First-principles data

S (#139) by optB88-vdW => density of states within about 0.2 eV of the Fermi energy 0.343 states/eV per atom, avg. Fermi velocity v_F 8.385 10⁵ m/s
alpha-MoB2, +3% (11-20) biaxial strain, out-of-plane dimension fixed by WC => density of states within about 0.2 eV of the Fermi energy 0.534 states/eV per atom, avg. Fermi velocity v_F 5.994 10⁵ m/s, E_strained − E_unstrained 33.65 meV/atom, avg. in-plane stress (+ = tension) 19.45 GPa